| Formula | System | Theory | Remark | Co 2p3/2 binding energy (referenced to the Fermi level, calibrated to one measured line) [eV] |
|---|---|---|---|---|
| adsorbate-free Co(0001) | surface Co atom (bonded to H and 9 Co, and to Si of the adsorbate; 0.1 Å above the adsorbate-free surface's top heavy atom; one of 2 alike) beside the adsorbed product of the step SiH3(NiPr2) → SiH3* + NiPr2*, coverage 1.19 × 10¹⁴ cm⁻² | r2SCAN ΔSCF on r2SCAN+rVV10 geometries | its lab check passed, but had no case like this; its calibration, in a metal, may not carry over; the product may have lower forms; about the mean of a spin-split line | 778.39 |
| bare CoSi2(111), ending in a Si-Co-Si trilayer | surface Co atom (bonded to 5 Si, and to O of the adsorbate; 0.5 Å below the adsorbate-free surface's top heavy atom) beside reacted RuO4 (split into O3Ru (on Co and Si) and O (on Co and Si)), coverage 0.91 per nm² | RPBE ΔSCF on r2SCAN+rVV10 geometries | its lab check passed, but had no case like this; its calibration, in a metal, may not carry over; other products may be lower | 778.24 |